Calculated properties

InAlN₂ (#33), excess electron self-trapped as a small polaron by r2SCAN meta-GGA (remark: no self-trapped carrier was found) → polaron stabilization energy 0.00 eV